Mg2SnTe3 (P-3m1) was studied in PBEsol, where its mean atomic volume equals 27.7 Å³ per atom.
Within HSE06, CsTaO3 (Pm-3m) is found to have a calculated minimum direct energy gap of 3.069 eV.